monoclinic Zn3Al (C2/m), under biaxial strain of +1% in the (010) plane; GGA-PBEsol (remark: doubtful: the k-mesh, or the interpolation on it, may be too coarse); energy relative to the unstrained cell: 1.509 meV/atom; mean in-plane stress, positive in tension: 1.396 GPa
orthorhombic LaYRhPd (Amm2); PET-OMat-S (machine-learned potential); formation energy: -0.81 eV per atom
Mg4AsPN6 (Cm); r²SCAN; hole mass (harmonic mean over directions): 1.343 m_e; highest zone-centre vibration of the computed cell: 969.0 cm⁻¹; energy of mixing from Mg2PN3 and Mg2AsN3 in the Cmc21 structure: 6.321 meV/atom
monoclinic KNaGe2H6 (Pm); r²SCAN; volume: 15.6 Å³ per atom